cubic RuCuAl [F4̄3m] by DFT-r2SCAN → lowest optical phonon at the zone centre (negative if imaginary) 217.4 cm⁻¹